Simulation summary

We ran r2SCAN on an O atom (bonded to 1 In and 2 Ga; 3.60 Å from the defect) at an O vacancy (charge +2; the missing O was bonded to 1 In and 2 Ga; nearest metals In at 2.0 Å, Ga at 2.3 Å, Ga at 2.5 Å, Ga at 3.5 Å and Ga at 3.7 Å) in amorphous In-Ga-Zn-O (In:Ga:Zn = 2:3:1) (remark: such values missed their lab check; a learned potential made the glass; includes a lasting rearrangement of the glass) and found that its ¹⁷O quadrupolar coupling constant C_Q is 4.36 MHz and its EFG asymmetry parameter η is 0.43.

We ran r2SCAN on an O atom (bonded to 2 In and 1 Ga; to 3 In and 1 Ga without the defect; 2.24 Å from the defect) at an O vacancy (charge +2; the missing O was bonded to 2 In and 1 Ga; nearest metals Ga at 2.2 Å, In at 2.5 Å, Ga at 2.5 Å, In at 2.9 Å and In at 3.5 Å) in amorphous ternary oxide containing indium and gallium in a mole ratio of 1 to 2 (remark: such values missed their lab check; a learned potential made the glass) and found that its ¹⁷O quadrupolar coupling constant C_Q is 4.59 MHz and its EFG asymmetry parameter η is 0.29.

We ran HSE06 on r²SCAN geometries on an O atom (bonded to 4 In; 3.01 Å from the defect) at interstitial H (charge -1; as H on metal; nearest metals In at 1.9 Å, In at 2.0 Å, In at 2.8 Å, In at 3.3 Å and In at 3.6 Å) in amorphous In2O3 (remark: such values missed their lab check; a learned potential made the glass; usually not the lowest form at this charge) and found that its ¹⁷O quadrupolar coupling constant C_Q is 2.67 MHz.

We ran r²SCAN with semicore states on an O atom (bonded to 2 Ga and 1 Zn at 1.86 to 2.01 Å) in amorphous ternary oxide containing gallium and zinc in a mole ratio of 5 to 1 (quenched structure 8, no defects) (remark: such values missed their lab check; a learned potential made the glass; the sign means little, as η is near 1) and found that its ¹⁷O quadrupolar coupling constant C_Q is 4.49 MHz.

We ran r²SCAN with semicore states on an O atom (bonded to 1 Ga and 2 Zn at 1.82 to 2.00 Å) in amorphous In-Ga-Zn oxide (In:Ga:Zn = 2:1:2) (defect-free, quenched sample 5) (remark: such values missed their lab check; a learned potential made the glass) and found that its ¹⁷O quadrupolar coupling constant C_Q is -2.15 MHz.

When an O atom (bonded to 1 Ga and 2 Zn; 1.69 Å from the defect) at interstitial H (charge -1; as a hydroxyl; nearest metals Zn at 2.6 Å, Ga at 2.6 Å, Zn at 2.7 Å, Zn at 2.8 Å and Ga at 2.9 Å) in amorphous ternary oxide containing gallium and zinc in a mole ratio of 1 to 1 is calculated with HSE06 on r²SCAN geometries (remark: such values missed their lab check; a learned potential made the glass; metals trap two of the electrons; the sign means little, as η is near 1), the ¹⁷O quadrupolar coupling constant C_Q is -3.25 MHz.

We ran HSE06 on r²SCAN geometries on an O atom (bonded to 2 In and 2 Ga; to 1 In and 2 Ga without the defect; 3.98 Å from the defect) at an O vacancy (charge +2; the missing O was bonded to 1 In and 2 Ga; nearest metals In at 1.9 Å, Ga at 2.2 Å, Ga at 2.7 Å, Ga at 3.4 Å and Ga at 3.5 Å) in amorphous In-Ga-Zn oxide (In:Ga:Zn = 3:2:1) (remark: such values missed their lab check; a learned potential made the glass; includes a lasting rearrangement of the glass; the sign means little, as η is near 1) and found that its ¹⁷O quadrupolar coupling constant C_Q is -3.24 MHz.

When an O atom (bonded to 1 In and 3 Ga; to 3 Ga without the defect; 2.60 Å from the defect) at interstitial H (charge -1; as H on metal; nearest metals In at 1.9 Å, In at 1.9 Å, Ga at 2.3 Å, In at 3.2 Å and Ga at 3.3 Å) in amorphous In-Ga oxide (In:Ga = 2:1) is calculated with HSE06 on r²SCAN geometries (remark: such values missed their lab check; a learned potential made the glass; usually not the lowest form at this charge), the ¹⁷O quadrupolar coupling constant C_Q is 3.58 MHz.

When an O atom (bonded to 3 Ga; 2.67 Å from the defect) at interstitial H (charge -1; as a hydroxyl; nearest metals Zn at 2.4 Å, Ga at 2.4 Å, Ga at 2.4 Å, Ga at 2.5 Å and Ga at 2.7 Å) in amorphous In-Ga-Zn-O (In:Ga:Zn = 1:4:1) is calculated with LAK on r²SCAN geometries (remark: such values missed their lab check; a learned potential made the glass; metals trap two of the electrons, and in HSE06 such forms are almost never as stable as charge +1; includes a lasting rearrangement of the glass), the ¹⁷O quadrupolar coupling constant C_Q is 4.49 MHz.

When an O atom (bonded to 3 In at 2.15 to 2.19 Å) in amorphous In-Zn oxide (In:Zn = 2:1) (defect-free, quenched sample 7) is calculated with r²SCAN with semicore states (remark: such values missed their lab check; a learned potential made the glass), the ¹⁷O quadrupolar coupling constant C_Q is 2.97 MHz.

When an O atom (bonded to 1 In and 2 Ga; 3.01 Å from the defect) at interstitial H (charge -1; as H on metal; nearest metals In at 1.8 Å, In at 2.0 Å, Ga at 3.1 Å, Ga at 3.5 Å and Ga at 3.7 Å) in amorphous ternary oxide containing indium and gallium in a mole ratio of 1 to 1 is calculated with r2SCAN (remark: such values missed their lab check; a learned potential made the glass; usually not the lowest form at this charge), the ¹⁷O quadrupolar coupling constant C_Q is 5.42 MHz and the EFG asymmetry parameter η is 0.30.

We ran r²SCAN with semicore states on an O atom (bonded to 1 In and 3 Zn at 1.94 to 2.17 Å) in amorphous In-Ga-Zn-O (In:Ga:Zn = 1:3:2) (quenched structure 8, no defects) (remark: such values missed their lab check; a learned potential made the glass) and found that its ¹⁷O quadrupolar coupling constant C_Q is -2.65 MHz.